Calculated properties

PBEsol ΔSCF on r²SCAN+rVV10 geometries predicts that a surface Zn atom (bonded to H and 3 O; level with the adsorbate-free surface's top heavy atom) beside reacted Si2H6 (split into H4Si2 (on O and Zn) and 2 × H (on Zn)) on pristine (10$\bar{1}$0)-oriented slab of wurtzite-phase ZnO (coverage = 0.75/nm2) (remark: its lab check passed, but had no case like this; other products may be lower) has a core-level Zn 2p3/2 binding-energy shift (relative to the substrate's own line) of 0.37 eV.